{"compound": "trigonal Al2C2Ca", "space_group": "P-3m1", "method": "PBEsol, of the electrons alone, at long wavelengths", "refractive index": 3.014, "Δn": 0.165}
{"compound": "rhombohedral AlO3Sc", "space_group": "R3c", "method": "r2SCAN, of the electrons alone, at long wavelengths", "refractive index": 1.976, "Δn": 0.058}
{"compound": "BaHfN2", "space_group": "P4/nmm", "method": "r2SCAN, of the electrons alone, at long wavelengths", "refractive index": 2.549, "Δn": 0.026}
{"compound": "tetragonal BaNO2Ta", "space_group": "P4mm", "method": "r2SCAN, of the electrons alone, at long wavelengths", "refractive index": 2.325, "Δn": 0.120}
{"compound": "BeSbAs", "space_group": "Pna21", "method": "r2SCAN, of the electrons alone", "refractive index": 3.372, "Δn": 0.156}
{"compound": "rhombohedral Ca2HfN4Zr", "space_group": "R-3m", "method": "r2SCAN, of the electrons alone, at long wavelengths", "refractive index": 2.890, "Δn": 0.286}
{"compound": "trigonal Li2MgO2", "space_group": "P-3m1", "method": "r2SCAN, of the electrons alone, at long wavelengths", "refractive index": 1.696, "Δn": 0.010}
{"compound": "trigonal Ac2CdSe5Tl2", "space_group": "P3m1", "method": "r2SCAN, of the electrons alone", "refractive index": 2.580, "Δn": 0.012}
{"compound": "monoclinic ordered Hf0.5Zr0.5O2", "space_group": "Pm", "method": "r2SCAN, of the electrons alone, at long wavelengths", "refractive index": 2.204, "Δn": 0.077}
{"compound": "orthorhombic LiN3Ti2", "space_group": "Immm", "method": "r2SCAN, of the electrons alone, at long wavelengths", "refractive index": 3.637, "Δn": 0.511}
{"compound": "trigonal B2Na3O6Sc", "space_group": "P-3", "method": "r2SCAN, of the electrons alone, at long wavelengths", "refractive index": 1.661, "Δn": 0.113}
{"compound": "RbK2TbCl6", "space_group": "R3", "method": "r2SCAN, of the electrons alone, at long wavelengths", "refractive index": 1.544, "Δn": 0.005}
{"compound": "monoclinic BeO16Si4Zn7", "space_group": "P2", "method": "r2SCAN, of the electrons alone, at long wavelengths", "refractive index": 1.789, "Δn": 0.021}
{"compound": "SnSO4", "space_group": "Pnma", "method": "r2SCAN, of the electrons alone, at long wavelengths", "refractive index": 1.784, "Δn": 0.083}
{"compound": "rhombohedral AsF6Li", "space_group": "R-3", "method": "r2SCAN, of the electrons alone", "refractive index": 1.411, "Δn": 0.000}
{"compound": "rhombohedral Ca7Mg5O24Te4", "space_group": "R3", "method": "r2SCAN, of the electrons alone, at long wavelengths", "refractive index": 1.848, "Δn": 0.017}
{"compound": "tetragonal InLi2O4Tl", "space_group": "I-4m2", "method": "r2SCAN, of the electrons alone", "refractive index": 2.222, "Δn": 0.087}
{"compound": "rhombohedral O6PdRa2Zr", "space_group": "R3m", "method": "r2SCAN, of the electrons alone, at long wavelengths", "refractive index": 2.256, "Δn": 0.210}
{"compound": "monoclinic NaSH·H2O", "space_group": "Cc", "method": "r2SCAN, of the electrons alone, at long wavelengths", "refractive index": 1.554, "Δn": 0.066}
{"compound": "hexagonal AsKSn", "space_group": "P6_3mc", "method": "r2SCAN, of the electrons alone", "refractive index": 2.969}
{"compound": "Zn2TeS", "space_group": "I-42d", "method": "r2SCAN, of the electrons alone, at long wavelengths", "refractive index": 2.604, "Δn": 0.019}
{"compound": "rhombohedral F3MgNa", "space_group": "R3c", "method": "r2SCAN, of the electrons alone, at long wavelengths", "refractive index": 1.374, "Δn": 0.001, "lab value": "F3MgNa (neighborite, Pnma): refractive index 1.364 (at 589 nm, mean index), size of the birefringence 0.003 (at 589 nm)"}
{"compound": "NaSnP", "space_group": "P63mc", "method": "r2SCAN, of the electrons alone, at long wavelengths", "refractive index": 2.996, "Δn": 0.602}
{"compound": "cubic F6LiRb2Y", "space_group": "Fm-3m", "method": "r2SCAN, of the electrons alone, at long wavelengths", "refractive index": 1.472, "Δn": 0.000}
{"compound": "CsLi4BrCl4", "space_group": "Amm2", "method": "r2SCAN, of the electrons alone, at long wavelengths", "refractive index": 1.595, "Δn": 0.012}
{"compound": "rhombohedral AlF6Li3", "space_group": "R3", "method": "PBEsol, of the electrons alone, at long wavelengths", "refractive index": 1.426, "Δn": 0.002, "lab value": "AlF6Li3 (Pna21): refractive index 1.3714"}
{"compound": "monoclinic AuNaS2", "space_group": "C2/m", "method": "r2SCAN, of the electrons alone", "refractive index": 2.634}
{"compound": "rhombohedral BiO3Sc", "space_group": "R3c", "method": "r2SCAN, of the electrons alone, at long wavelengths", "refractive index": 2.330, "Δn": 0.070}
{"compound": "Na2HgF4", "space_group": "Pnma", "method": "r2SCAN, of the electrons alone, at long wavelengths", "refractive index": 1.618, "Δn": 0.037}
{"compound": "monoclinic As2Rh", "space_group": "P2_1/c", "method": "r2SCAN, of the electrons alone, at long wavelengths", "refractive index": 4.986, "Δn": 0.412}
{"compound": "triclinic BeF6Hf", "space_group": "P1", "method": "r2SCAN, of the electrons alone, at long wavelengths", "refractive index": 1.530, "Δn": 0.032}
{"compound": "elpasolite Cs2F6InK", "space_group": "Fm-3m", "method": "r2SCAN, of the electrons alone, at long wavelengths", "refractive index": 1.480, "Δn": 0.000}